First-principles data

HfTa4VC4 (space group P2/m), neutral Ta vacancy (site 1 of 2), 30-atom cell, from the pure elements; DFT-r2SCAN; E_form: 5.58 eV
Sr₂B₂S₅ (space group P1, triclinic), neutral Sr vacancy (10-fold site), 36-atom supercell, referenced to the pure elements; DFT-r2SCAN (remark: doubtful); E_form: 7.55 eV